Relaxed structures from a DFT study of Ti on Ga's site at the Ga core of the Lomer edge dislocation in GaAs (F-43m)

They can include metastable forms and reference structures, such as a clean host or a free molecule. Learned potentials proposed many of the starting structures, and made any amorphous part.

The defect in the dipole's cell (As280Ga279Ti, charge -1, net moment 2 μB), relaxed in r2SCAN:
560
Lattice="19.9079 -20.1493 -2.0116 19.9108 20.1493 1.9971 0 0 16.0337" pbc="T T T"
Ga 19.951 -18.004 -0.008
As 22.045 -16.567 -0.009
As 18.08 -16.506 -0.007
Ga 20.447 -12.25 -0.008
Ga 24.435 -12.288 -0.01
Ga 16.547 -12.148 -0.007
Ga 12.631 -11.986 -0.005
As 26.508 -10.884 -0.011
As 18.535 -10.761 -0.007
As 22.46 -10.815 -0.009
As 10.615 -10.68 -0.004
As 14.639 -10.686 -0.006
Ga 8.648 -6.67 -0.003
Ga 12.611 -6.683 -0.005
Ga 16.511 -6.573 -0.006
Ga 20.383 -6.49 -0.008
Ga 24.389 -6.469 -0.01
Ga 28.479 -6.383 -0.011
Ga 32.575 -6.383 -0.012
As 10.636 -5.358 -0.003
As 6.739 -5.225 -0.003
As 14.515 -5.234 -0.003
As 18.375 -5.055 -0.006
As 22.326 -5.033 -0.009
As 26.364 -4.976 -0.009
As 34.691 -4.975 -0.014
As 30.527 -4.864 -0.011
Ga 9.406 -1.243 -0.002
Ga 11.857 -1.184 -0.001
Ti 15.375 -0.932 -0.018
Ga 5.568 -0.817 -0.002
Ga 19.624 -0.751 -0.007
Ga 1.548 -0.741 -0.001
Ga 23.704 -0.699 -0.008
Ga 37.324 -0.698 -0.015
Ga 27.793 -0.625 -0.011
Ga 33.246 -0.625 -0.012
As 19.558 -19.405 1.996
Ga 18.299 -15.094 1.997
Ga 22.26 -15.144 1.995
As 20.334 -13.671 1.997
As 24.346 -13.74 1.995
As 16.476 -13.525 1.998
Ga 18.537 -9.368 1.998
Ga 22.466 -9.371 1.996
Ga 26.504 -9.395 1.994
Ga 30.525 -9.397 1.994
Ga 10.618 -9.338 2
Ga 14.631 -9.341 1.999
As 8.614 -8.015 2
As 12.628 -8.025 1.999
As 16.584 -7.943 1.999
As 20.48 -7.911 1.998
As 24.47 -7.929 1.995
As 28.509 -7.879 1.994
Ga 10.663 -4.013 1.992
Ga 6.864 -3.862 1.999
Ga 14.437 -3.876 2.014
Ga 18.206 -3.671 2.024
Ga 22.138 -3.598 1.993
Ga 26.227 -3.517 1.994
Ga 34.828 -3.517 1.99
Ga 30.526 -3.364 1.992
As 8.82 -2.515 2.002
As 12.496 -2.488 1.993
As 16.193 -2.256 1.999
As 5.14 -2.213 2.002
As 20.056 -2.153 1.994
As 24.059 -2.118 1.995
As 36.997 -2.118 1.989
As 28.219 -2.017 1.993
As 32.832 -2.018 1.992
Ga 8.178 1.918 2.008
Ga 12.956 1.996 2.036
Ga 4.056 2.099 2.004
Ga 17.137 2.064 1.966
Ga 21.168 2.142 1.991
Ga 25.104 2.208 1.994
Ga 35.934 2.208 1.991
Ga 28.785 2.672 1.995
Ga 32.255 2.672 1.99
As 10.576 3.158 2.02
As 6.238 3.472 2.003
As 14.964 3.48 2.006
As 19.061 3.561 1.986
As 23.044 3.64 1.993
As 26.76 3.925 1.994
As 34.28 3.925 1.991
As 30.521 4.27 1.993
Ga 8.598 7.729 2.002
Ga 12.629 7.726 2.002
Ga 16.707 7.864 1.997
Ga 20.694 7.9 1.995
Ga 24.595 8.006 1.995
Ga 28.51 8.164 1.994
As 10.615 9.248 2.001
As 14.631 9.264 2
As 18.684 9.34 1.997
As 22.608 9.393 1.995
As 26.505 9.469 1.995
Ga 24.651 13.586 1.995
Ga 16.762 13.684 1.998
Ga 20.778 13.676 1.997
As 18.827 15.124 1.997
As 22.795 15.114 1.996
Ga 19.952 -18.005 4
As 22.047 -16.568 3.999
As 18.081 -16.506 4.001
Ga 20.448 -12.251 4.002
Ga 24.435 -12.288 4
Ga 16.547 -12.149 4.002
Ga 12.631 -11.986 4.003
As 26.508 -10.883 4
As 18.535 -10.762 4.002
As 22.46 -10.815 4.001
As 10.615 -10.68 4.004
As 14.639 -10.686 4.003
Ga 8.647 -6.667 4.001
Ga 12.6 -6.687 4.005
Ga 16.506 -6.579 4.006
Ga 20.388 -6.496 4.008
Ga 24.387 -6.467 3.998
Ga 28.478 -6.381 3.997
Ga 32.575 -6.382 3.996
As 10.632 -5.352 3.997
As 6.737 -5.223 4.004
As 14.509 -5.244 4.012
As 18.376 -5.071 4.02
As 22.324 -5.031 3.999
As 26.363 -4.975 3.998
As 34.691 -4.975 3.994
As 30.526 -4.864 3.996
Ga 9.415 -1.234 4.005
Ga 11.85 -1.229 4.004
Ga 5.563 -0.821 4.008
Ga 15.686 -0.837 3.99
Ga 1.546 -0.741 4.008
Ga 19.688 -0.747 3.996
Ga 23.724 -0.698 3.999
Ga 37.324 -0.698 3.993
Ga 27.8 -0.625 3.997
Ga 33.246 -0.625 3.996
As 7.76 0.529 4.008
As 13.482 0.55 3.988
As 3.685 0.694 4.008
As 17.55 0.693 3.994
As 21.579 0.745 3.998
As 25.61 0.827 3.998
As 35.438 0.826 3.995
As 29.278 1.335 3.999
As 31.767 1.335 3.995
Ga 10.599 4.666 4.023
Ga 6.403 4.913 4.009
Ga 14.825 4.92 4.004
Ga 18.87 4.993 3.992
Ga 22.836 5.055 3.997
Ga 26.675 5.299 3.998
Ga 34.372 5.298 3.995
Ga 30.524 5.569 3.997
As 8.571 6.231 4.012
As 12.646 6.225 4.008
As 16.793 6.414 4.003
As 20.797 6.472 3.995
As 24.66 6.627 3.998
As 28.513 6.83 3.998
As 32.534 6.83 3.996
Ga 14.641 10.754 4.004
Ga 18.685 10.786 4.001
Ga 22.613 10.788 3.999
Ga 26.521 10.817 3.998
As 16.677 12.223 4.002
As 24.568 12.216 3.999
As 12.635 12.27 4.004
As 20.674 12.251 4
Ga 22.995 16.527 4
Ga 19.018 16.556 4.002
As 21.105 18.002 4.001
As 19.558 -19.405 6.004
Ga 18.3 -15.095 6.005
Ga 22.262 -15.146 6.003
As 20.336 -13.673 6.005
As 24.35 -13.743 6.002
As 16.477 -13.526 6.006
Ga 18.536 -9.37 6.007
Ga 22.466 -9.372 6.007
Ga 26.501 -9.392 6.002
Ga 30.525 -9.396 6.001
Ga 10.615 -9.339 6.009
Ga 14.628 -9.342 6.009
As 8.613 -8.012 6.006
As 12.625 -8.026 6.01
As 16.581 -7.945 6.011
As 20.48 -7.914 6.011
As 24.468 -7.927 6.003
As 28.509 -7.878 6.001
Ga 10.626 -4.027 6.008
Ga 6.853 -3.861 6.009
Ga 14.392 -3.872 6.009
Ga 18.167 -3.63 6.004
Ga 22.133 -3.597 6.003
Ga 26.225 -3.518 6.003
Ga 34.826 -3.517 5.999
Ga 30.525 -3.366 6.001
As 8.8 -2.51 6.007
As 12.45 -2.511 6.008
As 5.128 -2.213 6.011
As 16.11 -2.22 6.004
As 20.049 -2.149 6.003
As 24.058 -2.118 6.004
As 36.994 -2.118 5.997
As 28.219 -2.018 6.001
As 32.83 -2.018 6
Ga 8.192 1.915 6.011
Ga 13.055 1.914 6.004
Ga 4.059 2.098 6.012
Ga 17.174 2.093 6.001
Ga 21.188 2.144 6.003
Ga 25.114 2.208 6.003
Ga 35.935 2.207 5.999
Ga 28.789 2.673 6.003
Ga 32.258 2.672 5.999
As 10.616 3.116 6.009
As 6.246 3.467 6.01
As 14.992 3.474 6.006
As 19.092 3.58 6.004
As 23.057 3.645 6.004
As 26.766 3.927 6.003
As 34.282 3.925 5.999
As 30.524 4.27 6.001
Ga 8.597 7.73 6.014
Ga 12.632 7.727 6.01
Ga 16.71 7.866 6.007
Ga 20.694 7.898 6.001
Ga 24.596 8.005 6.002
Ga 28.51 8.164 6.002
As 10.616 9.248 6.01
As 14.633 9.265 6.009
As 18.686 9.341 6.005
As 22.607 9.392 6.002
As 26.505 9.47 6.002
Ga 24.651 13.586 6.003
Ga 16.762 13.685 6.006
Ga 20.777 13.676 6.004
As 18.827 15.124 6.006
As 22.794 15.113 6.004
Ga 19.952 -18.005 8.008
As 22.047 -16.569 8.007
As 18.081 -16.507 8.01
Ga 20.448 -12.253 8.009
Ga 24.437 -12.291 8.006
Ga 16.546 -12.15 8.01
Ga 12.629 -11.987 8.012
As 26.508 -10.883 8.003
As 18.534 -10.764 8.01
As 22.462 -10.82 8.008
As 10.614 -10.68 8.014
As 14.637 -10.689 8.012
Ga 8.64 -6.673 8.014
Ga 12.6 -6.68 8.012
Ga 16.503 -6.571 8.011
Ga 20.375 -6.48 8.008
Ga 24.385 -6.467 8.007
Ga 28.477 -6.382 8.006
Ga 32.575 -6.382 8.005
As 10.622 -5.36 8.013
As 6.733 -5.223 8.014
As 14.507 -5.232 8.013
As 18.358 -5.043 8.009
As 22.322 -5.029 8.008
As 26.361 -4.975 8.007
As 34.69 -4.975 8.003
As 30.525 -4.864 8.005
Ga 9.407 -1.237 8.013
Ga 11.841 -1.237 8.013
Ga 5.561 -0.82 8.015
Ga 15.679 -0.822 8.008
Ga 1.545 -0.741 8.016
Ga 19.69 -0.744 8.008
Ga 23.727 -0.699 8.009
Ga 37.323 -0.698 8.002
Ga 27.802 -0.626 8.006
Ga 33.245 -0.625 8.005
As 7.758 0.531 8.014
As 13.484 0.534 8.01
As 3.684 0.695 8.016
As 17.552 0.694 8.008
As 21.583 0.744 8.009
As 25.612 0.826 8.008
As 35.438 0.826 8.003
As 29.279 1.335 8.007
As 31.768 1.335 8.004
Ga 10.617 4.64 8.012
Ga 6.408 4.91 8.014
Ga 14.83 4.914 8.011
Ga 18.88 5.004 8.01
Ga 22.842 5.058 8.008
Ga 26.677 5.3 8.007
Ga 34.372 5.297 8.004
Ga 30.524 5.569 8.005
As 8.583 6.219 8.013
As 12.651 6.218 8.012
As 16.796 6.413 8.011
As 20.805 6.48 8.009
As 24.664 6.63 8.008
As 28.515 6.831 8.007
As 32.535 6.83 8.005
Ga 14.642 10.755 8.012
Ga 18.686 10.787 8.01
Ga 22.612 10.786 8.008
Ga 26.521 10.818 8.006
As 16.678 12.224 8.011
As 24.567 12.215 8.007
As 12.635 12.271 8.012
As 20.674 12.251 8.009
Ga 22.987 16.526 8.009
Ga 19.014 16.555 8.01
As 21.099 18.002 8.009
As 19.559 -19.405 10.013
Ga 18.299 -15.095 10.014
Ga 22.26 -15.145 10.011
As 20.335 -13.673 10.014
As 24.346 -13.741 10.01
As 16.476 -13.526 10.015
Ga 18.536 -9.369 10.013
Ga 22.467 -9.373 10.008
Ga 26.503 -9.395 10.008
Ga 30.525 -9.397 10.008
Ga 10.616 -9.337 10.017
Ga 14.628 -9.342 10.014
As 8.614 -8.011 10.023
As 12.626 -8.024 10.016
As 16.581 -7.945 10.012
As 20.48 -7.915 10.005
As 24.469 -7.929 10.011
As 28.509 -7.879 10.009
Ga 10.626 -4.027 10.019
Ga 6.853 -3.861 10.019
Ga 14.392 -3.871 10.016
Ga 18.168 -3.63 10.013
Ga 22.133 -3.598 10.012
Ga 26.225 -3.518 10.012
Ga 34.826 -3.518 10.008
Ga 30.525 -3.366 10.01
As 8.801 -2.51 10.019
As 12.451 -2.511 10.019
As 5.128 -2.213 10.019
As 16.111 -2.219 10.011
As 20.05 -2.149 10.014
As 24.058 -2.118 10.014
As 36.994 -2.118 10.006
As 28.219 -2.018 10.011
As 32.83 -2.019 10.009
Ga 8.193 1.915 10.017
Ga 13.055 1.914 10.017
Ga 4.06 2.098 10.02
Ga 17.174 2.094 10.016
Ga 21.188 2.144 10.015
Ga 25.114 2.208 10.012
Ga 35.935 2.207 10.007
Ga 28.789 2.673 10.012
Ga 32.258 2.672 10.008
As 10.616 3.116 10.016
As 6.246 3.467 10.018
As 14.992 3.474 10.015
As 19.092 3.58 10.016
As 23.057 3.645 10.013
As 26.766 3.927 10.012
As 34.282 3.925 10.008
As 30.524 4.27 10.01
Ga 8.597 7.73 10.011
Ga 12.632 7.727 10.013
Ga 16.71 7.866 10.015
Ga 20.694 7.899 10.016
Ga 24.597 8.008 10.014
Ga 28.509 8.164 10.011
As 10.616 9.248 10.014
As 14.633 9.265 10.015
As 18.687 9.342 10.014
As 22.608 9.393 10.014
As 26.506 9.473 10.012
Ga 24.648 13.586 10.011
Ga 16.761 13.684 10.015
Ga 20.775 13.675 10.014
As 18.825 15.123 10.014
As 22.791 15.112 10.013
Ga 19.951 -18.005 12.017
As 22.045 -16.568 12.016
As 18.08 -16.506 12.018
Ga 20.448 -12.251 12.017
Ga 24.435 -12.288 12.014
Ga 16.547 -12.149 12.018
Ga 12.63 -11.986 12.02
As 26.508 -10.884 12.013
As 18.534 -10.762 12.017
As 22.46 -10.815 12.015
As 10.615 -10.68 12.021
As 14.639 -10.686 12.019
Ga 8.649 -6.666 12.028
Ga 12.603 -6.684 12.021
Ga 16.507 -6.579 12.017
Ga 20.39 -6.497 12.008
Ga 24.388 -6.468 12.015
Ga 28.478 -6.383 12.014
Ga 32.575 -6.383 12.013
As 10.634 -5.35 12.03
As 6.738 -5.221 12.024
As 14.512 -5.239 12.016
As 18.378 -5.073 11.996
As 22.325 -5.031 12.016
As 26.363 -4.976 12.016
As 34.691 -4.975 12.012
As 30.526 -4.865 12.014
Ga 9.416 -1.234 12.022
Ga 11.851 -1.228 12.022
Ga 5.563 -0.821 12.022
Ga 15.686 -0.833 12.022
Ga 1.546 -0.741 12.024
Ga 19.688 -0.747 12.02
Ga 23.724 -0.698 12.018
Ga 37.324 -0.698 12.01
Ga 27.8 -0.625 12.015
Ga 33.246 -0.625 12.013
As 7.761 0.529 12.02
As 13.482 0.551 12.032
As 3.685 0.694 12.024
As 17.551 0.694 12.022
As 21.579 0.745 12.02
As 25.61 0.827 12.017
As 35.438 0.826 12.012
As 29.278 1.335 12.016
As 31.767 1.335 12.012
Ga 10.599 4.667 12.002
Ga 6.403 4.912 12.02
Ga 14.825 4.92 12.017
Ga 18.871 4.995 12.027
Ga 22.837 5.056 12.019
Ga 26.674 5.299 12.017
Ga 34.371 5.297 12.013
Ga 30.523 5.569 12.014
As 8.571 6.231 12.014
As 12.646 6.225 12.015
As 16.793 6.414 12.019
As 20.798 6.474 12.021
As 24.66 6.628 12.017
As 28.513 6.83 12.016
As 32.533 6.829 12.014
Ga 14.641 10.754 12.02
Ga 18.685 10.786 12.019
Ga 22.613 10.789 12.018
Ga 26.522 10.819 12.018
As 16.677 12.223 12.019
As 24.568 12.217 12.017
As 12.635 12.27 12.02
As 20.673 12.251 12.018
Ga 22.987 16.526 12.017
Ga 19.014 16.555 12.019
As 21.099 18.002 12.018
As 19.559 -19.406 14.021
Ga 18.299 -15.094 14.022
Ga 22.259 -15.144 14.02
As 20.334 -13.671 14.022
As 24.345 -13.74 14.019
As 16.476 -13.525 14.023
Ga 18.537 -9.368 14.021
Ga 22.466 -9.371 14.02
Ga 26.504 -9.395 14.018
Ga 30.525 -9.398 14.018
Ga 10.618 -9.338 14.026
Ga 14.631 -9.341 14.023
As 8.614 -8.015 14.028
As 12.628 -8.025 14.025
As 16.584 -7.943 14.024
As 20.48 -7.911 14.02
As 24.47 -7.929 14.019
As 28.509 -7.879 14.018
Ga 10.665 -4.012 14.037
Ga 6.866 -3.861 14.03
Ga 14.437 -3.873 14.017
Ga 18.213 -3.677 13.994
Ga 22.139 -3.599 14.022
Ga 26.227 -3.517 14.021
Ga 34.827 -3.517 14.016
Ga 30.526 -3.365 14.018
As 8.822 -2.513 14.026
As 12.498 -2.485 14.036
As 16.202 -2.255 14.009
As 5.141 -2.212 14.028
As 20.057 -2.152 14.024
As 24.059 -2.118 14.022
As 36.997 -2.118 14.014
As 28.219 -2.017 14.02
As 32.832 -2.018 14.017
Ga 8.178 1.917 14.02
Ga 12.956 1.996 13.987
Ga 4.056 2.099 14.028
Ga 21.169 2.143 14.027
Ga 25.105 2.208 14.021
Ga 35.934 2.207 14.016
Ga 28.785 2.672 14.02
Ga 32.255 2.671 14.017
As 10.576 3.158 14.004
As 6.239 3.47 14.026
As 14.965 3.479 14.016
As 19.063 3.563 14.032
As 23.045 3.641 14.023
As 26.76 3.925 14.021
As 34.28 3.925 14.017
As 30.521 4.269 14.018
Ga 8.598 7.729 14.023
Ga 12.629 7.726 14.022
Ga 16.707 7.864 14.025
Ga 20.694 7.901 14.022
Ga 24.595 8.006 14.021
Ga 28.51 8.165 14.019
As 10.615 9.248 14.024
As 14.631 9.264 14.024
As 18.684 9.34 14.023
As 22.608 9.393 14.021
As 26.505 9.47 14.021
Ga 24.652 13.587 14.022
Ga 16.762 13.684 14.024
Ga 20.777 13.676 14.023
As 18.826 15.124 14.023
As 22.794 15.113 14.022
Ga 17.14 2.066 14.051
As 7.769 0.536 16.031
As 17.399 0.586 16.024
As 3.688 0.695 16.033
As 13.363 0.723 16.028
As 21.537 0.731 16.026
As 25.594 0.824 16.024
As 35.438 0.826 16.02
As 29.274 1.335 16.024
As 31.764 1.333 16.021
Ga 10.604 4.662 16.029
Ga 6.402 4.913 16.031
Ga 14.816 4.912 16.027
Ga 18.87 5.001 16.026
Ga 22.835 5.057 16.025
Ga 26.674 5.299 16.024
Ga 34.371 5.298 16.02
Ga 30.523 5.569 16.022
As 8.572 6.227 16.03
As 12.644 6.225 16.029
As 16.786 6.41 16.028
As 20.798 6.476 16.025
As 24.66 6.627 16.025
As 28.513 6.83 16.023
As 32.534 6.83 16.022
Ga 14.641 10.754 16.029
Ga 18.685 10.787 16.027
Ga 22.612 10.789 16.025
Ga 26.521 10.817 16.025
As 16.677 12.223 16.028
As 24.568 12.216 16.025
As 12.635 12.269 16.029
As 20.673 12.251 16.026
Ga 22.995 16.527 16.026
Ga 19.018 16.556 16.027
As 21.105 18.002 16.026
